Crystal  System  Method  O-Sc separation at the saddle point (bond formed in the reaction) [Å]  H-O separation at the saddle point (bond formed in the reaction) [Å]  r(H-O) at the TS, bond broken [Å]  Minimum possible magnitude of the TS imaginary frequency [1/cm]
clean Sc2O3(111) slab with the bixbyite structure  ligand transfer O* + Hacac → O-H* + acac*, which hands acac to a top Sc atom (originally bonded to 5 O), surface area of 1.67 nm² per cell  r2SCAN+rVV10  2.46  1.51  1.07  421